Calculated properties

| Compound | Symmetry | Case | Functional | Remark | Result |
|---|---|---|---|---|---|
| amorphous In-Zn oxide (In:Zn = 1:5) | - | Zn atom (bonded to 4 O at 1.88 to 2.11 Å), defect-free, quenched sample 6 | LAK on r2SCAN geometries | such values missed their lab check; a learned potential made the glass | quadrupole coupling C_Q of ⁶⁷Zn -23.5 MHz |
| tetragonal (P42/nmc) ZrO2 with Na on 6.25% of the cation sites and compensating vacancies on 4.69% of the O sites | - | stress-free, one quasi-random Zr30Na2O61 cell | HSE06 | the same calculation in r2SCAN+rVV10 missed its lab check; the tetragonal cell is distorted, and is tetragonal only on average | mean static permittivity (at fixed strain) 31.8; lowest principal static permittivity (at fixed strain) 23.0; middle principal static permittivity (at fixed strain) 30.7; highest principal static permittivity (at fixed strain) 41.6 |
| isolated slab with 6 metal-atom layers built from bulk P21/c ZrO2 in the (-111) orientation | - | with 2 H2O taken up on each face, doped with 2 Gd for Zr and 1 O vacancy per 44 Å² cell, dopants in the second cation layer | one-shot HSE06 on r2SCAN+rVV10 orbitals and geometries | the same calculation in r2SCAN+rVV10 missed its lab check | segregation energy from the film's middle (negative if favorable) -0.252 eV per Gd |
| bare GaN(10-10) | - | C atom (bonded to 3 H and C) of intact adsorbed Pt(MeCp)Me3, coverage 1.01 per nm² | r2SCAN+rVV10 | partly dissociated, with a bond stretched by over 18%; at best metastable, as a reacted form is lower | shortest bond length C-H 1.09 Å; longest bond length C-H 1.10 Å; bond length C-C 1.49 Å; height above the adsorbate-free surface's top heavy atom 3.2 Å |
| vacant O site near the interface of the HfO2/SiO2 stack on the (110) face of Si | - | 1.9 Å into the amorphous SiO2 from interface 1, the upper (110) face of Si against SiO2, at a site bonded to 2 Si | TASK | one site in one model; one charge is only metastable; a nearby site is lower; a lower state of another sort isn't counted; the same calculation in HSE06 missed its lab check | transition level above valence band of Si (+1/0) -1.35 eV |
| Mn/Re(0001) (single adatom) | - | - | transition-state theory on PBEsol with r2SCAN+rVV10's prefactor | the same calculation in r2SCAN+rVV10 missed its lab check on barriers | rate per path of hopping in the easiest direction (25 °C) 4.8e+10 s⁻¹ |
| clean (001)-oriented monoclinic HfO2 surface | - | Ga atom (bonded to 3 C, and to O of the surface) of intact adsorbed GaEt3, coverage 0.95 per nm² | r2SCAN ΔSCF on r2SCAN+rVV10 geometries | its lab check passed, but had no case like this; the surface is metastable, as it has a lower form; its calibration, in a metal, may not carry over | core-level Ga 2p3/2 binding energy (from the vacuum level of the adsorbate-free surface, calibrated to one measured line) 1121.89 eV |
| wurtzite GaN with Sr on 4.17% of the cation sites and Ge on 4.17% of the cation sites | - | stress-free, one quasi-random Ga44Sr2Ge2N48 cell | r2SCAN+rVV10 | not checked against measurements | static permittivity perpendicular to c (at fixed strain) 9.93; static permittivity along c (at fixed strain) 11.00 |
| GeO2 in non-crystalline form | - | reaction Ge-O + CH3OH → Ge-OCH3 + H-O of one molecule with one Ge-O bond, at one 1.76 Å bond picked as typical, with the attacked Ge bonded to 4 O, and the leaving O to 2 Ge at an angle of 116° to the bond | transition-state theory on r2SCAN+rVV10 | not checked against measurements; a learned potential made the glass; the highest of 2 saddles; a higher saddle may lie on the way; no tunnelling or back reaction | log10 of the prefactor in s⁻¹ (including the zero-point term, 25 °C) 14.8; log10 of the rate constant in s⁻¹ (once the molecule is beside the bond, 400 °C) 7.2; log10 of the rate per bond in s⁻¹ (in equilibrium with the gas at 1 bar, 400 °C) -2.4; log10 of the prefactor in s⁻¹ (including the zero-point term, 400 °C) 13.8; log10 of the rate constant in s⁻¹ (once the molecule is beside the bond, 900 °C) 9.7; log10 of the rate per bond in s⁻¹ (in equilibrium with the gas at 1 bar, 900 °C) 0.4 |
| IGZO | #10 | defect pair of substitutional Mg on the Zn site and substitutional Li on the Zn site, Ga and Zn ordered in rows, charge +1, spin 1, about Cs symmetry, nucleus: Ga with 5 O at 1.87 to 2.12 Å, 1.92 Å from the atom with the most spin, mean of 2 alike | r2SCAN on HSE06 geometries | the isotropic part lacks core polarization; in a test radical the isotropic part was over 25% off the all-electron value | isotropic ⁶⁹Ga hyperfine coupling a -39.8 MHz; axial ⁶⁹Ga hyperfine coupling b (A∥ = a + 2b) -0.72 MHz |
| amorphous indium gallium oxide with an atomic In:Ga ratio of 1:2 | - | Ga atom (bonded to 4 O; to 5 O without the defect; 2.42 Å from the defect) at an O vacancy holding one H (charge +1; as H on metal; the missing O was bonded to 1 In and 2 Ga; nearest metals Ga at 1.7 Å, In at 2.2 Å, Ga at 2.4 Å, In at 3.2 Å and Ga at 3.6 Å) | HSE06 on r2SCAN geometries | such values missed their lab check; a learned potential made the glass | quadrupole coupling C_Q of ⁷¹Ga 19.4 MHz |
| corundum (alumina) | - | substitutional As on the O site, net spin 1 μB at charge +2 and 0 μB at charge +1 | DD-r2SCAN | one charge is never the lowest (negative U); from an extrapolated curve; such barriers missed their lab check, and real ones can be far lower | classical capture barrier from the configuration-coordinate curves (hole capture at charge +1) 1.73 eV |
| HfZrO4 | Pc | Sc on Hf's site next to W on Hf's site, an ordered alloy, in its lowest form at each charge | r2SCAN | not checked against measurements | relaxation volume (charge 0) -3.6 Å³ |
| amorphous In-Zn oxide (In:Zn = 1:1) | - | In atom (bonded to 6 O at 2.08 to 2.26 Å), defect-free, quenched sample 5 | r2SCAN with semicore states | such values missed their lab check, which had only other elements; a learned potential made the glass | quadrupole coupling C_Q of ¹¹⁵In -203 MHz |
| bixbyite scandium oxide | - | defect pair of an O vacancy and substitutional Zr on the Sc site, in its lowest form at each charge | HSE06 | not checked against measurements | lowest principal value of the elastic dipole (positive if it expands the crystal) (charge +1, Fermi level at the valence band top) 0.6 eV; middle principal value of the elastic dipole (positive if it expands the crystal) (charge +1, Fermi level at the valence band top) 2.0 eV; highest principal value of the elastic dipole (positive if it expands the crystal) (charge +1, Fermi level at the valence band top) 2.6 eV |
| *MoOF4 → *MoF4 + *O on C2H5*-precovered Mo(110), 3.6 C2H5* nm⁻² | - | 1.12 nm² cell | r2SCAN+rVV10//rev-vdW-DF2 | the same calculation in rev-vdW-DF2 missed its lab check on clean surfaces' barriers | energy of the transition state relative to the gas-phase reactant -4.14 eV; energy of the transition state less that on the clean surface, both relative to the gas -0.08 eV |
| amorphous indium gallium oxide with an atomic In:Ga ratio of 1:1 | - | O atom (neighbours Ga at 2.01 Å (which has 5 O), In at 2.16 Å (5 O), In at 2.24 Å (4 O), In at 2.34 Å (6 O); 2.62 Å from the defect) at an O vacancy (charge +2; the missing O was bonded to 2 In and 1 Ga; nearest metals In at 2.3 Å, In at 2.4 Å, Ga at 3.3 Å, In at 3.4 Å and In at 3.6 Å), 1 eV broadening, energy scale calibrated to ZnO's measured peak | r2SCAN with half a core hole | not checked against measurements; a learned potential made the glass | peak cross-section of the O K-edge absorption (1st of 4 peaks) 1.26 Mb; peak cross-section of the O K-edge absorption (2nd of 4 peaks) 1.10 Mb; peak cross-section of the O K-edge absorption (3rd of 4 peaks) 0.75 Mb; peak cross-section of the O K-edge absorption (4th of 4 peaks) 0.42 Mb |
| gaseous GeF2(NH2) | - | name: amidodifluorogermanium | G0W0@ωB97X-D3(BJ)//ωB97X-D3(BJ) | not checked against measurements | binding energy of occupied level 13 (counted from the highest, with levels of like energy grouped) 27.7 eV; binding energy of occupied level 14 (counted from the highest, with levels of like energy grouped) 35.9 eV; binding energy of occupied level 15 (counted from the highest, with levels of like energy grouped) 36.4 eV |
| Zn at the coincidence interface of Mo(110) with N-terminated TiN(111) | - | substituting for Mo 2.9 Å from the interface plane, one solute atom per 0.98 nm², matched at 14:13 surface cells, rotated by 0.8°, TiN strained by 0.2% and -2.7% | r2SCAN | not checked against measurements; an idealized interface, with no sites tried inside the TiN | segregation energy from a substitutional site in bulk Mo (negative if bound) -0.15 eV |
| the gas-phase addition WO2Cl2 + HF → WO(OH)Cl2F | - | - | ωB97M-V//ωB97X-D3(BJ) | - | Eckart tunneling factor at the highest transition state (100 °C) 2; Eckart tunneling factor at the highest transition state (200 °C) 1.5; Eckart tunneling factor at the highest transition state (300 °C) 1.3; Eckart tunneling factor at the highest transition state (400 °C) 1.2 |
| amorphous indium gallium oxide with an atomic In:Ga ratio of 2:1 | - | O atom (bonded to 2 In and 1 Ga at 1.84 to 2.32 Å), defect-free, quenched sample 5 | r2SCAN with semicore states | such values missed their lab check; a learned potential made the glass | quadrupole coupling C_Q of ¹⁷O 3.68 MHz |
| wurtzite AlN | P63mc | C on N's site next to Ga on Al's site, charge 0, spin 1/2, about C1 symmetry, nucleus: N with 4 Al at 1.89 to 1.91 Å, 3.11 Å from the atom with the most spin | HSE06 | - | net p spin on the atom (in its PAW sphere) 0.036 electrons |
| [Cd(C6H5O7)(OH)(H2O)]2− in water | - | roughly trigonal bipyramidal, singlet, ligand bound by 1 alcohol OH and 2 carboxyl O, protonated at coordinated alcohol O; ligand, in any protonation state: citrate | B3LYP-D4/C-PCM with no outer waters | - | O-H bond length of the most positive H 0.970 Å; zero-point energy 401.8 kJ/mol; coordination number of Cd 5 |
| the reaction CHCHCCHCH* + O* → CHCHCCHC* + OH* on Ir(100) | - | - | harmonic transition-state theory on rev-vdW-DF2 | this method missed its lab check on barriers | log10 of the backward rate constant in s⁻¹ (300 °C, per site at unit coverages) 11.7 |